Simulation summary

Ta2NbO6 [P42/mnm], (101) surface, 8.6 Å film
functional: DFT-PBEsol
E_surf: 1.72 J m-2

orthorhombic GeO [Imm2, #44], two-dimensional structure, 1L
functional: rVV10
E_vac − E_CBM: 2.95 eV

BiSO [I4/mmm], (100) surface, 7.8 Å film
functional: DFT-HSE06
calculated direct gap E_g,dir: 1.668 eV

monoclinic Ga4N2PAs (010) [Cm, #8], 7.1 Å thick layer
functional: DFT-HSE06
calculated energy gap: 1.57 eV